Simulation summary

Cs2In2As2S, slab cut parallel to the (110) plane, about 12 Å thick (on the ordered crystal's own axes), with Rb for the outermost Cs
functional: GGA-PBEsol
avg. NN distance r_NN: 2.777 Å
geometric thickness (center to center of the outermost atoms): 11.48 Å
substituent–host nearest-neighbor distance in the film: 3.221 Å

Ti2W (P-3m1), Nb dopant on a Ti site, 1 in 36
functional: GGA-PBEsol
N(E) within ~0.4 eV of E_F: 1.355 states/eV per atom